DFT results

Pd2B (Pnnm, #58), uniaxial strain ε = +2% along [001] by DFT (PBEsol) -> density of states N(E) averaged over approximately EF ± 0.2 eV 0.275 states/eV per atom, energy relative to the unstrained structure 2.382 meV per atom, uniaxial stress σ (positive in tension) 3.125 GPa
KNaAg2Se2 (P-3m1, #164) by DFT (PBEsol) -> Voigt–Reuss–Hill shear modulus 15.89 GPa, VRH Young's modulus 41.19 GPa, C11 91.78 GPa, C12 49.52 GPa, C13 19.17 GPa, C33 25.10 GPa
Pt4Si3Ge (Pm) by DFT (PBEsol) -> compression modulus 186 GPa
Pb2CdSn3Se6 (C2/m, #12) by hybrid DFT (HSE06) -> theoretical lowest direct bandgap 0.784 eV
TaNb2Au6Ga3 (Cmmm) by DFT (r2SCAN) -> mean separation ⟨d⟩ between tantalum and its 12 closest neighbors 2.909 Å
KRbLi2S2 (P4mm, #99) by AM05 -> cell volume per atom 22.7 A^3/atom
AlIn3P3Sb (Pm, #6), uniaxial strain ε = +2.4% along [100] by DFT (PBEsol) -> energy relative to the unstrained structure 2.647 meV per atom, uniaxial stress σ (positive in tension) 1.385 GPa
CaNiC (P42/mmc, #131) by DFT (PBEsol) -> cell volume per atom 15.4 A^3/atom
KLiMg2As2 (P4mm, #99) by DFT (PBEsol) -> wavenumber of the lowest-lying optical phonon at the Brillouin zone centre (negative if imaginary) 31.75 cm⁻¹
HfZrCS (P63mc) by PET-MAD-S 1.6 (machine-learned potential) -> Voigt–Reuss–Hill shear modulus 114.7 GPa, VRH Young's modulus 276.1 GPa, C11 287.7 GPa, C12 72.82 GPa, C13 91.33 GPa, C33 312.6 GPa
MoV5 (Cmmm, #65) by DFT (r2SCAN) -> total EPC strength λ 0.972, 300 K electron mean free path 2.353 nm
Li2MgZnAs2 (P-4m2, #115) by BLYP -> compression modulus 50 GPa